{"compound": "HfF4(100) with one added HfF4 unit", "system": "reaction HfCl2* + 2 F* → HfF2Cl2(g) at the added Hf atom (originally bonded to 6 F), 1.52 nm² slab cell", "method": "HSE06-D3(BJ)//r2SCAN+rVV10", "remark": "not checked against measurements", "E_des(etch product) [eV]": 1.47}